Calculated properties

amorphous SiO2 surface bearing 4.1 OH per square nanometre, etch step (*O)2SiF2 + HCl(g) → (*O)SiClF2 + *OH (HCl breaking the Si-O back bond), at a site where one Si atom starts bonded to F at 1.58, F at 1.58, O at 1.59, O at 1.61 Å, 1.45 nm² cell / HSE06-D3(BJ)//r2SCAN+rVV10 (remark: r2SCAN+rVV10 missed its lab check on barriers; one patch of a glass that a learned potential made; one site of one small amorphous model; the reference surface relaxed to a lower form; the surface is metastable, as it has a lower form) / intrinsic barrier from the adsorbed state: 1.35 eV / transition state energy with respect to the separated reactants: 0.99 eV / backward reaction barrier: 0.77 eV
4H-SiC [P63mc], Mn on C's site, 4H polytype, quasi-cubic (k) C site, charge +2, 3 unpaired electrons, Mn relaxed off the site, like an interstitial beside a vacancy, no free-carrier scattering, 1e20 defects/cm³, averaged over directions / HSE06 (partly with r2SCAN force constants) + T-matrix and Boltzmann transport (remark: the same calculation in r2SCAN missed its lab check on dopants that give free carriers; the defect's scattering is probably a little low; leaves out scattering by the defect's spin or reorientation; from a small supercell, whose images affect the defect strongly) / 200 K lattice thermal conductivity: 247 W m⁻¹ K⁻¹ / 400 K lattice thermal conductivity: 113 W m⁻¹ K⁻¹ / 600 K lattice thermal conductivity: 79.5 W m⁻¹ K⁻¹
one silver atom on free-standing graphene with a single carbon vacancy whose 3 rim atoms are replaced by nitrogen / HSE06+rVV10 on r2SCAN+rVV10 geometries (remark: not checked against measurements) / through-plane migration barrier across the sheet from the landing site: 4.75 eV
single Cu adatom on W-substituted Ta(110) (W in 1/4 of the top layer) / r2SCAN+rVV10 (remark: this method missed its lab check on metal adatoms; the added element's arrangement is assumed) / adsorption energy relative to the free atom (negative = bound): -4.115 eV
CH3NC(CH3)NCH2 surface species on a RuAl(100) slab with aluminum termination / detailed balance with unit sticking on optB88-vdW//rev-vdW-DF2 (remark: the same calculation in rev-vdW-DF2 missed its lab check on binding energies) / log10(k_des/s⁻¹) at 200 °C: -17.3 / log10(k_des/s⁻¹) at 300 °C: -10.9 / log10(k_des/s⁻¹) at 400 °C: -6.4
acetylacetone (enol) adsorbed on Ru(0001), with a quarter layer of O in hcp hollows (2×2), coverage 0.99 per nm², intact / r2SCAN+rVV10 (remark: not checked against measurements) / adsorption energy (negative if bound): -1.30 eV
amorphous Si3N4 with surface densities of 4.3 NH2 and 4.3 NH per nm², tricarbonyl(cycloheptatriene)molybdenum adsorbed on a full inhibitor layer of butanal (bound by butanal → C4H8O*; 0.9 per nm²), 1.16 nm² cell, gas at 10 Pa / transition-state theory on rev-vdW-DF2//r2SCAN+rVV10 (remark: not checked against measurements; one patch of a glass that a learned potential made; the slab has a lower form; with estimated vibrations) / log10 of the equilibrium fractional coverage by the intact molecule at 250 °C, ignoring reactions: -7.0
P42/mnm SnO2 containing 5.7×10²⁰ F atoms/cm³ in place of 1.04% of the O atoms, periodic array of neutral dopants, at the undoped r2SCAN lattice, no spin-orbit coupling / TASK on r2SCAN geometries (remark: not checked against measurements) / E_V(doped) − E_V(undoped) with the host cores aligned: -0.020 eV / spectral weight retained by the valence band edge: 97 % / proportion of the VBM wavefunction residing on F: 0.0 % / ΔE_C on doping (host-core aligned): -0.064 eV / conduction-band-edge spectral weight after doping: 99 % / F-projected weight of the conduction-band edge: 0.2 %
amorphous In-Zn oxide (In:Zn = 1:1), Zn atom (bonded to 4 O; 3.04 Å from the defect) at interstitial H (charge -1; as a hydroxyl; nearest metals In at 2.3 Å, In at 2.7 Å, Zn at 2.8 Å, In at 2.8 Å and Zn at 3.0 Å) / LAK on r2SCAN geometries (remark: such values missed their lab check; a learned potential made the glass; it may ionize in a larger cell; metals trap two of the electrons, and in HSE06 such forms are almost never as stable as charge +1; includes a lasting rearrangement of the glass) / zinc-67 quadrupolar coupling C_Q: 23.5 MHz
(-111) face of bare monoclinic ZrO2, ordered monolayer of the phosphonic acid C8H19O3P (R-PO(OH)2 → RPO3H* + H*, R = octyl, H* on a surface anion), 2.25 molecules per nm², 1 per cell / rev-vdW-DF2 (remark: this kind of calculation missed its lab check; protons moved, so the layer isn't quite the equation's product) / adlayer thickness from the outermost atom of the uncoated surface to that of the adsorbates, disregarding hydrogen: 6.4 angstrom
anatase TiO2 co-doped with 1 La on Ti and 1 F on O sites per 8 formula units, lowest arrangement found, stress-free, space group P1, the ideal anatase cell's axes a ≤ b, single domain at 0 K and fixed strain / DFT (PBEsol) (remark: the same calculation in r2SCAN+rVV10 missed its lab check; a very soft mode makes the permittivity uncertain along one axis; functionals give different space groups; the cell is polar, so this may be a frozen ferroelectric's response) / ⟨ε_s⟩: 71.3 / ε_s along a: 39.5 / static dielectric constant along b: 144 / static permittivity ε_c: 30.3
amorphous gallium zinc oxide with an atomic Ga:Zn ratio of 2:1, O atom (bonded to 2 Ga and 1 Zn; 1.59 Å from the defect) at interstitial H (charge +1; as a hydroxyl; nearest metals Zn at 2.2 Å, Zn at 2.4 Å, Zn at 2.5 Å, Ga at 2.7 Å and Zn at 2.9 Å) / LAK on r2SCAN geometries (remark: such values missed their lab check; a learned potential made the glass) / C_Q(¹⁷O): 3.27 MHz
an isolated pair of neutral Cs and Re atoms, lowest electronic state found, relative to the separate atoms / scalar-relativistic CCSD(T) (remark: not checked against measurements) / interaction energy at a separation of 1.1 Å: 215.3 eV
PSG with a cation fraction P/(P + Si) of 1/9 (model Si32P4O74), reaction Si-O + HCl → Si-Cl + H-O of one molecule with one Si-O bond, at one 1.63 Å bond picked for a low transition state, with the attacked Si bonded to 4 O, and the leaving O to 2 Si at an angle of 137° to the bond, with the molecule beside it, before it reacts / r2SCAN+rVV10 (remark: the glass is a bond-switching model) / distance of the departing oxygen atom from the attacked silicon atom: 1.63 angstrom / Si(attacked)–Cl(molecule) distance: 3.52 angstrom / distance between the attacking molecule's chlorine and the transferring hydrogen: 1.30 angstrom / distance d(O–H) between the leaving and transferred atoms: 4.05 angstrom
gas-phase reaction InMe2(dmp) → InMe(dmp) + Me, dmp: 3-dimethylaminopropyl / ωB97M(2)//PBE0-D3(BJ) (remark: not checked against measurements) / bond strength as the dissociation enthalpy at T = 298 K: 279.9 kJ mol⁻¹
orthorhombic CoVB3 [Cmcm, no. 63], r2SCAN structure, axes c < a < b / DFT (r2SCAN) / G/A (ballistic) across (111): 0.614 ×10¹⁵ S/m²